Calculations on the etch step (*N)SiF3 + Cl(g) → *N• + SiClF3(g) (Cl• breaking the last Si-N back bond, from the Si side; once the site has reacted with 2 HF) on amorphous Si3N4 with 4.3 F and 4.3 NH per nm² (at a site where one Si atom starts bonded to F at 1.57, F at 1.58, F at 1.58, N at 1.67 Å, 1.16 nm² cell) with r2SCAN+rVV10 (remark: one patch of a glass that a learned potential made; one site of one small amorphous model; the surface is metastable, as it has a lower form) yield a zero-point correction to the activation barrier from the adsorbed state of -0.04 eV.

Calculations on a B dopant on an O site in MgZnO<sub>2</sub> (Pmc2<sub>1</sub>) (an ordered alloy, on the 2a site with 2 Mg + 2 Zn neighbours at a mean 1.98 Å) with DFT (r2SCAN) yield an unpaired electron count at charge +5 of 0.0, an unpaired electron count at charge +3 of 0.0, an unpaired electron count at charge +2 of 1, an unpaired electron count at charge +1 of 0.0 and a local magnetic moment on the B atom in charge state +2, within its PAW sphere of 0.19 Bohr magnetons.